With HSE, we obtain for orthorhombic NiTa17B12 (Amm2, #38) a density of states within about 0.4 eV of the Fermi energy of 0.270 states/eV per atom.

With r²SCAN, we obtain for the point defect Al_Pd (11-fold site) in palladosilicide (Pd2Si) (8.33% Al) a density of states within about 0.4 eV of the Fermi energy of 0.229 states/eV per atom.

With HSE12s, we obtain for TiMoSiC3 (P3m1) a density of states within about 0.4 eV of the Fermi energy of 0.176 states/eV per atom.

Calculations on the point defect Cu_Co (site 1 of 2) in orthorhombic Co3RuMn4 (Pmmm, #47) (1 in 12) with r²SCAN yield a density of states within about 0.4 eV of the Fermi energy of 0.748 states/eV per atom, a spin polarisation near the Fermi level of 59.03 %, a total magnetic moment per cell of 63.14 μB and a maximum spin magnetic moment on a single atom of 3.309 μB.

With r²SCAN, we obtain for the point defect W_Nb in monoclinic Nb2PdS6 (C2/m, #12) (1 in 6) a density of states within about 0.4 eV of the Fermi energy of 0.171 states/eV per atom.

With GGA-PBEsol, we obtain for a neutral Pd vacancy (10-fold site) in ScPd7As2 (I4/mmm) (30-atom cell) a density of states within about 0.4 eV of the Fermi energy of 0.380 states/eV per atom.

Calculations on the point defect Nb_In in InTi2N MAX phase (1 in 8) with GGA-PBEsol yield a density of states within about 0.4 eV of the Fermi energy of 0.580 states/eV per atom.

With BEEF-vdW, we obtain for the point defect v_Au^× (5-fold site) in tetragonal Ga4Au3IrLa2 (P-4m2, #115) (30-atom cell) a density of states within about 0.4 eV of the Fermi energy of 0.636 states/eV per atom.

With HSE, we obtain for orthorhombic Ni2WNbGe2 (Pmn21, #31) a density of states within about 0.4 eV of the Fermi energy of 0.325 states/eV per atom and a mixing energy relative to NbNiGe and WNiGe in the Pnma structure of -14.71 meV per atom.

Calculations on the point defect Te_Se in rhombohedral Bi2PtSe (R-3m, #166) (1 in 7) with r²SCAN yield a density of states within about 0.4 eV of the Fermi energy of 0.470 states/eV per atom.

With HSE, we obtain for hexagonal GaInNb4B2 (P-6m2, #187) a density of states within about 0.4 eV of the Fermi energy of 0.252 states/eV per atom.

Calculations on trigonal AgCo2Rh (P3m1, #156) with GGA-PBEsol yield a density of states within about 0.4 eV of the Fermi energy of 0.955 states/eV per atom, a spin polarisation near the Fermi level of -25.92 % and a maximum spin magnetic moment on a single atom of 1.817 μB.